Simulation summary

rev-vdW-DF2 gives the reaction Ir(hfac)(CO)2* → Ir(CF3C(O)CC(CF3)O)(CO)2* + H* on Ir(111) precovered with 4.3 C2H5 per nm² (1.61 nm² cell, hfac: hexafluoroacetylacetonate) (remark: this method missed its lab check on clean surfaces' barriers; the barrier may be too high, as the path starts above the reactants' lowest state; any barrier to entering the layer is left out) an apparent activation energy relative to the gas-phase reactant of -0.22 eV.
r²SCAN+rVV10//rev-vdW-DF2 gives the reaction IrCl(CO)3* → Ir(CO)3* + Cl* on Si-terminated IrSi(011) (axes b < a < c) precovered with 3.8 N(CH3)2 per nm² (slab area 1.57 × 10⁻¹⁴ cm² per cell) (remark: the same calculation in rev-vdW-DF2 missed its lab check on clean surfaces' barriers; any barrier to entering the layer is left out) an apparent activation energy relative to the gas-phase reactant of -2.84 eV.
RPBE//rev-vdW-DF2 gives the reaction ScCp2Cl* → ScCp2* + Cl* on Al/Sc-terminated Al3Sc(111) precovered with 6.9 CH3 per nm² (slab area 2.03 × 10⁻¹⁴ cm² per cell) an apparent activation energy relative to the gas-phase reactant of 1.80 eV.
r²SCAN+rVV10//rev-vdW-DF2 predicts that the reaction Si2Cl6* → 2 SiCl3* on Si-terminated tetragonal MoSi2(112) precovered with 9.7 O per nm² (1.24 nm² cell) (remark: the same calculation in rev-vdW-DF2 missed its lab check on clean surfaces' barriers; the surface itself rearranges; counts from the reactant's rearranged layer; the top may be too high, as its layer is in a higher form than the reactant's; the search may have missed a lower arrangement of the layer; may include a further rebuilding of the surface; a lower path may have been missed; only an estimate, as no saddle converged) has an apparent activation energy relative to the gas-phase reactant of 1.78 eV.
optB88-vdW//rev-vdW-DF2 predicts that the reaction MoO2(acac)2* → MoO2(CH3C(O)CC(CH3)O)(acac)* + H* on Mo(110) precovered with 9.1 NH per nm² (1.75 nm² cell, acac: acetylacetonate) (remark: the same calculation in rev-vdW-DF2 missed its lab check on clean surfaces' barriers; the layer has a lower arrangement that the search missed; the layer rearranges into a higher form than its reference, and a lower one may exist; any barrier to entering the layer is left out) has an apparent activation energy relative to the gas-phase reactant of -3.87 eV.
rev-vdW-DF2 gives the reaction Ru(PhEt)(chd)* → Ru(cyclo[CH2CHCHCHCHCH])(PhEt)* + H* on Ru(10-15) precovered with 11.8 H per nm² (1.69 nm² cell, PhEt: ethylbenzene, chd: 1,3-cyclohexadiene) (remark: this method missed its lab check on clean surfaces' barriers; the barrier may be too low, as DFT didn't follow the whole path; any barrier to entering the layer is left out) an apparent activation energy relative to the gas-phase reactant of -3.46 eV.
RPBE//rev-vdW-DF2 gives the reaction Rh(CH2CHCHCH2)(Cp)* → Rh(CH2CHCCH2)(Cp)* + H* on Rh(111) precovered with 7.6 CO per nm² (slab area 1.57 × 10⁻¹⁴ cm² per cell) an apparent activation energy relative to the gas-phase reactant of 2.75 eV and a ΔΔE_TS (covered − clean, each vs. gas phase) of 2.43 eV.
rev-vdW-DF2 gives the reaction SiH2I2* → SiH2I* + I* on Si-terminated NiSi2(111) precovered with 1.7 PF3 per nm² (1.15 nm² cell) (remark: this method missed its lab check on clean surfaces' barriers; any barrier to entering the layer is left out; only an estimate, as no saddle converged) an apparent activation energy relative to the gas-phase reactant of -0.47 eV.
optB88-vdW//rev-vdW-DF2 gives the SiBrI₃* → SiI₃* + Br* step on ZrSi₂(021) with Si termination and axes c < a < b (remark: the same calculation in rev-vdW-DF2 missed its lab check; the surface itself rearranges; only an estimate, as no saddle converged) an apparent activation energy relative to the gas-phase reactant of -0.87 eV.
rev-vdW-DF2 gives the reaction SiI3N(C(CH3)(NCH3))(CH3)* → Me-amd* + SiI3* on Co/Si-terminated CoSi2(110) (Me-amd: N,N'-dimethylacetamidinate) (remark: this method missed its lab check; the saddle is mainly another motion than the bond's breaking; further bonds break past the saddle) an apparent activation energy relative to the gas-phase reactant of -0.64 eV.
rev-vdW-DF2 gives the reaction Ni(CH2CHCH2)(Cp)* → Ni(CH2CHCH)(Cp)* + H* on Al/Ni-terminated NiAl(110) precovered with 22.4 Ni per nm² (slab area 0.94 × 10⁻¹⁴ cm² per cell) (remark: this method missed its lab check on clean surfaces' barriers; the surface itself rearranges; the layer rearranges into a higher form than its reference, and a lower one may exist; only an estimate, as no saddle converged) an apparent activation energy relative to the gas-phase reactant of -2.60 eV.
r²SCAN+rVV10//rev-vdW-DF2 gives cleavage of Si₃H₈* into SiH₃SiHSiH₃* and H* on CsCl-structured RuSi(110) with Ru/Si termination and 12.3 preadsorbed O per nm² (slab area 0.97 × 10⁻¹⁴ cm² per cell) (remark: the same calculation in rev-vdW-DF2 missed its lab check on clean surfaces' barriers; the layer has a lower arrangement that the search missed; the barrier may be too high, as the path starts above the reactants' lowest state; the surface itself rearranges; counts from the reactant's rearranged layer; the top may be too high, as its layer is in a higher form than the reactant's; the search may have missed a lower arrangement of the layer; may include a further rebuilding of the surface; a lower path, on which other bonds change too, may exist; any barrier to entering the layer is left out) an apparent activation energy relative to the gas-phase reactant of 0.05 eV.
RPBE//rev-vdW-DF2 gives the reaction SiH2Cl2* → SiH2Cl* + Cl* on Si-terminated tetragonal WSi2(112) precovered with 6.4 Br per nm² (1.24 nm² cell) (remark: the layer has a lower arrangement that the search missed; the surface itself rearranges) an apparent activation energy relative to the gas-phase reactant of 3.12 eV and a ΔΔE_TS (covered − clean, each vs. gas phase) of 2.34 eV.
optB88-vdW//rev-vdW-DF2 predicts that the reaction AlI3* → AlI2* + I* on Al/Rh-terminated RhAl(110) precovered with 15.8 Rh per nm² (1.01 nm² cell) (remark: the same calculation in rev-vdW-DF2 missed its lab check on clean surfaces' barriers; the surface itself rearranges) has an apparent activation energy relative to the gas-phase reactant of -4.54 eV.
rev-vdW-DF2 predicts that the reaction Ti(CH3)2Cp2* → Ti(CH2)(CH3)Cp2* + H* on Si-terminated C54-TiSi2(111) precovered with 8.8 Si per nm² (slab area 1.82 × 10⁻¹⁴ cm² per cell) (remark: this method missed its lab check on clean surfaces' barriers; the search may have missed a lower arrangement of the layer; only an estimate, as no saddle converged) has an apparent activation energy relative to the gas-phase reactant of -0.09 eV and a ΔΔE_TS (covered − clean, each vs. gas phase) of 0.11 eV.
RPBE//rev-vdW-DF2 predicts that the reaction Al(C2H5)3* → Al(C2H5)2* + C2H5* on Al-terminated γ-TiAl(110) precovered with 8.8 CH3 per nm² (slab area 1.37 × 10⁻¹⁴ cm² per cell) (remark: the layer has a lower arrangement that the search missed; the surface itself rearranges; the search may have missed a lower arrangement of the layer; may include a further rebuilding of the surface; the layer is metastable) has an apparent activation energy relative to the gas-phase reactant of 3.59 eV.
RPBE//rev-vdW-DF2 predicts that the reaction SiH3Cl* → SiH2Cl* + H* on Si-terminated TaSi2(10-12) precovered with 3.9 N(CH3)2 per nm² (1.53 nm² cell) (remark: the saddle has no imaginary mode on a rigid slab; the layer rearranges into a higher form than its reference, and a lower one may exist; any barrier to entering the layer is left out) has an apparent activation energy relative to the gas-phase reactant of 0.83 eV.
RPBE//rev-vdW-DF2 predicts that H loss from SiHCl₃* to give SiCl₃* and H* on the Si-terminated (110) facet of Mo₃Si already carrying 8.9 C adatoms per nm² (slab area 1.35 × 10⁻¹⁴ cm² per cell) (remark: the surface itself rearranges; may include a further rebuilding of the surface; any barrier to entering the layer is left out) has an apparent activation energy relative to the gas-phase reactant of 0.97 eV.